The reaction Mo(NMe2)4 → Mo(NMe2)3* + NMe2* (Mo(NMe2)4 = tetrakis(dimethylamido)molybdenum) on bare C54-TiSi2(001) (1.57 nm² cell, gas at 10 Pa) was studied in transition-state theory on optB88-vdW//r2SCAN+rVV10 (remark: r2SCAN+rVV10 missed its lab check on sticking probabilities; its electronic state is in doubt; other bonds change too; the slab has a lower form; with estimated vibrations), where its base-10 logarithm of the unimolecular rate constant from the adsorbed state in s⁻¹ at 250 °C equals 7.2.
Within transition-state theory on optB88-vdW//r2SCAN+rVV10, the reaction Ru(EtCp)2 → Ru(EtCp)* + EtCp* (Ru(EtCp)2 = bis(ethylcyclopentadienyl)ruthenium) on amorphous HfO2 film surface with an areal OH density of 6.7/nm² (1.19 nm² supercell, gas pressure 10 Pa) (remark: r2SCAN+rVV10 missed its lab check on sticking probabilities; crowded by its periodic images; one patch of a glass that a learned potential made; the saddle may be that of another motion; with estimated vibrations) is found to have a base-10 logarithm of the unimolecular rate constant from the adsorbed state in s⁻¹ at 250 °C of -18.0.
The reaction [C2F3O2]* + Hf(NMe2)4 → NMe2* + [C2F3O2]Hf(NMe2)3 (Hf(NMe2)4 = tetrakis(dimethylamido)hafnium) at a full inhibitor layer of CF3COOH (bound by CF3COOH + NH2* → C2O2F3* + NH3; 3.4 per nm²), less one molecule per cell, on amorphous Si3N4 with surface densities of 4.3 NH2 and 4.3 NH per nm² (1.16 nm² supercell, gas pressure 10 Pa) was studied in transition-state theory on HSE06-D3(BJ)//r2SCAN+rVV10 (remark: not checked against measurements; an unconfirmed saddle; its edge-sharing tetrahedra may be unusually reactive; one patch of a glass that a learned potential made; the slab has a lower form; with estimated vibrations), where its base-10 logarithm of the unimolecular rate constant from the adsorbed state in s⁻¹ at 250 °C equals -12.8.
The reaction O-H* + MoCl5 → O-MoCl4* + HCl at a full inhibitor layer of dichlorodimethylsilane (bound by SiMe2Cl2 + H* → SiC2H6Cl* + HCl; 3.6 per nm²) on amorphous Al2O3 film surface with an areal OH density of 7.2/nm² (1.11 nm² supercell, gas pressure 10 Pa) was studied in transition-state theory on optB88-vdW//r2SCAN+rVV10 (remark: not checked against measurements; from a constrained structure, not a true saddle; one patch of a glass that a learned potential made; the slab has a lower form; with estimated vibrations), where its base-10 logarithm of the unimolecular rate constant from the adsorbed state in s⁻¹ at 400 °C equals -25.0.
Within transition-state theory on optB88-vdW//r2SCAN+rVV10, the reaction [C2H3O2]* + Ta(NMe2)5 → NMe2* + [C2H3O2]Ta(NMe2)4* (Ta(NMe2)5 = pentakis(dimethylamido)tantalum) at a full inhibitor layer of acetic acid (bound by AcOH → C2H3O2* + ½ H2; 7.6 per nm²), less one molecule per cell, on bare (0001) face of ruthenium (1.57 nm² supercell, gas pressure 10 Pa) (remark: not checked against measurements; from a constrained structure, not a true saddle; with estimated vibrations) is found to have a base-10 logarithm of the unimolecular rate constant from the adsorbed state in s⁻¹ at 250 °C of -25.2.
The reaction O-H* + HfCpCl3 → O-HfCl3* + CpH (HfCpCl3 = trichloro(cyclopentadienyl)hafnium) at a full inhibitor layer of acetic acid (bound by AcOH + OH* → C2H3O2* + H2O; 3.4 per nm²) on amorphous SiO2 film surface with an areal OH density of 4.1/nm² (1.45 nm² supercell, gas pressure 10 Pa) was studied in transition-state theory on ωB97M-V//r2SCAN+rVV10 (remark: not checked against measurements; one patch of a glass that a learned potential made; the slab has a lower form; with estimated vibrations), where its base-10 logarithm of the unimolecular rate constant from the adsorbed state in s⁻¹ at 250 °C equals -12.0.
The reaction Hf(NMe2)4 → Hf(NMe2)3* + NMe2* (Hf(NMe2)4 = tetrakis(dimethylamido)hafnium) at a full inhibitor layer of N,N-dimethylaniline (bound by PhNMe2 → C8H10N* + ½ H2; 2.0 per nm²) on bare (110) face of tungsten (1.48 nm² supercell, gas pressure 10 Pa) was studied in transition-state theory on rev-vdW-DF2//r2SCAN+rVV10 (remark: not checked against measurements; from a constrained structure, not a true saddle; with estimated vibrations), where its base-10 logarithm of the unimolecular rate constant from the adsorbed state in s⁻¹ at 250 °C equals -19.8.
The reaction RuO4 → RuO3* + O* at a full inhibitor layer of aniline (bound by aniline → C6H6N* + ½ H2; 5.4 per nm²) on bare (111) face of copper (1.48 nm² supercell, gas pressure 10 Pa) was studied in transition-state theory on optB88-vdW//r2SCAN+rVV10 (remark: not checked against measurements; from a constrained structure, not a true saddle; the top may be a constrained point on the way into the layer; with estimated vibrations), where its base-10 logarithm of the unimolecular rate constant from the adsorbed state in s⁻¹ at 250 °C equals -24.9.